Calculated properties

- trigonal ordered Ga0.5Al0.5P0.5Sb0.5 (#156), (11-20) slab, film thickness 16.4 Å: HSE06 computed direct gap E_g,dir 1.096 eV
- orthorhombic NbMoSi4 (#65), (100) slab, film thickness 9.2 Å: PBEsol work function φ 4.4 eV
- wurtzite mercury telluride (#186), (11-20) slab, film thickness 4.6 Å: HSE06 ionization potential 5.6 eV; vs observed: HgTe (F-43m): ionisation energy = 5.5 eV (photoelectric threshold)
- tetragonal ordered PbTe0.25S0.25Se0.5 (#99), (110) slab, film thickness 15.4 Å: HSE06 computed electronic band gap 0.9 eV
- orthorhombic SnSi2Ge3 (#44), (010) slab, H-terminated 12.1 Å slab: PET-MAD-S 1.6 (machine-learned potential) surface energy γ relative to the bulk crystal and gas-phase H2 0.331 J/m2
- cubic perovskite strontium titanate, N at the O position, dopant: N, 8.33%: revPBE total magnetization of the cell 1 Bohr magnetons, max. atomic spin moment m_s 0.589 Bohr magnetons
- monoclinic Sn3PtSe8 (#10), Sb at the Sn position (site 3 of 3), 1-in-6 replacement: PBE+D3(BJ) lattice parameter a 6.624 angstrom, lattice parameter b 3.841 angstrom, lattice constant c 11.35 angstrom, mean distance between the dopant and its 6 nearest neighbours 2.776 angstrom, volumetric strain based on volume per atom 0.177 %
- trigonal TiSi3C4 (#156), (11-20) slab, film thickness 4.7 Å: PET-OMAD-S (machine-learned potential) surface formation energy 2.4 J/m2